r²SCAN+rVV10 gives a film of P$\bar{3}$1m SrSb$_2$O$_6$(10$\bar{1}$2) on I4/mmm BaO$_2$(001) a work of separation W$_{sep}$ of 0.693 J/m2, a minimum interfacial distance of 2.11 Å and an interface dipole (ID) of 1.31 eV.
r²SCAN+rVV10 gives a film of I4/mcm Zr$_2$Ni(211) on Fm$\bar{3}$m KBr(100) (remark: this method failed a lab check: work of separation) a work of separation W$_{sep}$ of 0.572 J/m2.
r²SCAN+rVV10 predicts that a film of Pmn2$_1$ Cu$_2$CdSiSe$_4$(110) on P6$_3$mc ZnO(10$\bar{1}$0) has a work of separation W$_{sep}$ of 0.617 J/m2, a minimum interfacial distance of 2.04 Å and an interface dipole (ID) of -0.209 eV.
r²SCAN+rVV10 predicts that a film of I4/mcm TiSb$_2$(110) on P$\bar{6}$m2 WC(10$\bar{1}$0) has a work of separation W$_{sep}$ of 3.06 J/m2, a minimum interfacial distance of 2.08 Å and a contact potential difference of -0.678 eV.
r²SCAN+rVV10 predicts that a film of P6/mmm YB$_2$(10$\bar{1}$1) on Pbcn Mo$_2$C(111) has a work of separation W$_{sep}$ of 3.56 J/m2, a minimum interfacial distance of 1.63 Å and a contact potential difference of -0.738 eV.
r²SCAN+rVV10 gives a film of P6/mmm SrAg$_5$(0001) on P6$_3$/mmc Ru(0001) a work of separation W$_{sep}$ of 2.77 J/m2, a minimum interfacial distance of 2.63 Å and a contact potential difference of -1.42 eV.
r²SCAN+rVV10 gives a film of Pm$\bar{3}$m Fe$_4$N(111) on P6/mmm TaB$_2$(0001) a work of separation W$_{sep}$ of 5.37 J/m2, a minimum interfacial distance of 2.14 Å and a contact potential difference of 0.783 eV.
r²SCAN+rVV10 gives a film of P6$_3$/mcm Zr$_5$Al$_3$C(10$\bar{1}$0) on P6$_3$mc MoN(10$\bar{1}$0) a work of separation W$_{sep}$ of 3.70 J/m2, a minimum interfacial distance of 1.82 Å and a contact potential difference of 0.219 eV.
r²SCAN+rVV10 predicts that a film of Cmme Pb$_2$OClF(001) on Fm$\bar{3}$m Li$_2$O(111) has a work of separation W$_{sep}$ of 0.349 J/m2, a minimum interfacial distance of 1.84 Å and an interface dipole (ID) of 0.525 eV.
r²SCAN+rVV10 gives a film of P$\bar{4}$m2 AlInP$_2$(100) [zincblende (110)] on F$\bar{4}$3m BeS(110) a work of separation W$_{sep}$ of 0.301 J/m2, a minimum interfacial distance of 2.16 Å and an interface dipole (ID) of 0.383 eV.
r²SCAN+rVV10 gives the interface between NiAl(110) and Ti-terminated Ti$_3$SiC$_2$(0001) (312 MAX structure) a work of separation W$_{sep}$ of 4.10 J/m2, an interfacial work of adhesion (bounded above by 2γ of the metal) of 4.00 J/m2, a contact angle θ of 0 ° and a film–substrate separation of 2.30 Å.
r²SCAN+rVV10 predicts that a film of I4/mmm ZrAl$_3$(001) on Fd$\bar{3}$m LaPt$_2$(100) has a work of separation W$_{sep}$ of 3.71 J/m2, a minimum interfacial distance of 2.52 Å and a contact potential difference of 0.222 eV.